Calculated properties

Formula & Symmetry & System & Functional & Remark & Result \\
\hline
BaMgTe2 & Pnma & - & RPBE & +1.09 eV on another face & Ead of H using RPBE 1.33 eV \\
RuCuGa2(110) surface & Fm-3m & slab: large & RPBE & - & Ead of H using RPBE -0.208 eV \\
Cu2HgGeTe3S & Cm & (010) surface & RPBE & - & Ead of H using RPBE 0.58 eV \\
NaSr2Ga7 & C222 & (011) surface & RPBE & relaxed again to a volume 9% larger than its try's & Ead of H using RPBE -0.24 eV \\
Zr3GaO(130) surface & Cmcm & - & RPBE & - & Ead of H using RPBE -1.16 eV \\
Ta10Al6B & P-31m & - & RPBE & −1.09 eV on another face & Ead of H using RPBE -0.68 eV \\
ScIrAl(101) surface & Pnma & slab: large & RPBE & - & Ead of H using RPBE -0.553 eV; DFT-RPBE CO adsorption energy -1.80 eV; E_ads(H) − E_ads(CO) (RPBE) 1.25 eV \\
LaCu3Si2 & C2/m & - & RPBE & - & Ead of H using RPBE -0.31 eV \\
AgAu & R-3m & (01-12) surface & RPBE & - & Ead of H using RPBE 0.23 eV; DFT-RPBE CO adsorption energy 0.00 eV; E_ads(H) − E_ads(CO) (RPBE) 0.23 eV \\
C54 titanium disilicide & - & - & RPBE & - & Ead of H using RPBE -0.119 eV \\
Mn5Ge & P21/m & (010) surface, slab: large & RPBE & relaxed again to a volume 11% smaller than its try's & Ead of H using RPBE -0.63 eV; Ead of Cl using RPBE -1.60 eV; DFT-RPBE ΔΔE_ads(H − Cl) 0.97 eV \\
AcHf2N3(001) surface & Immm & - & RPBE & - & Ead of H using RPBE -0.65 eV; DFT-RPBE OH adsorption energy -1.79 eV; E_ads(H) − E_ads(OH) (RPBE) 1.14 eV \\